Computed values

[DFT-HSE06] TiPH in F4̄3m, #216: average DOS within approximately ±0.2 eV of the Fermi level = 0.384 states/eV per atom, Fermi-surface average of vF = 2.271 10⁵ m/s
[DFT-r2SCAN] TlBiF4 in R-3m: calculated lowest direct bandgap = 4.410 eV